| compound | space group | case | theory | remark | result |
|---|---|---|---|---|---|
| gas-phase ligand exchange Ti(N(CH3)2)2Cl2 + SiH2Cl2 → Ti(N(CH3)2)Cl3 + SiH2ClN(CH3)2 | - | - | transition-state theory with Eckart tunneling on PW6B95-D3(BJ)//ωB97X-D3(BJ) | not checked against measurements; a lower saddle may exist | log10 of the rate constant in cm³ molecule⁻¹ s⁻¹ (100 °C, high-pressure limit) -18.9; log10 of the rate constant in cm³ molecule⁻¹ s⁻¹ (200 °C, high-pressure limit) -18.5; log10 of the rate constant in cm³ molecule⁻¹ s⁻¹ (300 °C, high-pressure limit) -18.2; log10 of the rate constant in cm³ molecule⁻¹ s⁻¹ (400 °C, high-pressure limit) -17.9 |
| ZnInGaO4 | R3m | Hf on Ga's site, ordered model, charge +1, no free-carrier scattering, 1e20 defects/cm³ | HSE06 (partly with r2SCAN force constants) + T-matrix and Boltzmann transport | the same calculation in r2SCAN missed its lab check on dopants that give free carriers; the defect's scattering is probably a little low; the real, disordered material conducts heat much less well | mean phonon-defect scattering rate (1.5 THz) 2.5 ns⁻¹ |